Simulation summary

TASK gives near-interface oxygen vacancy in a-SiO$_{2}$/a-InGaZnO$_{4}$ (1.5 Å from interface 2 in a-SiO$_{2}$, coordinated by 2 Si) (remark: one site in one model; one charge is only metastable; includes a wider rearrangement of the stack; the carrier is trapped on other atoms nearby; a lower state of another sort isn't counted; not converged with the cell's size; the same calculation in HSE06 missed its lab check) an ε(+2/0) − E$_{VBM}$, a-InGaZnO$_{4}$ of 2.94 eV.